Computed values

When Hf2MoCu (Fm-3m) is calculated with DFT (r2SCAN) (remark: metallic, and in good metals electrons carry most of the heat), the ratio of bulk modulus to shear modulus is 2.40, the longitudinal sound velocity is 4.43 km s⁻¹, the shear wave velocity is 2.29 km s⁻¹, the Debye velocity is 2.57 km s⁻¹, the Debye temp. is 295 K and the amorphous limit of the lattice thermal conductivity is 0.75 W/(m K).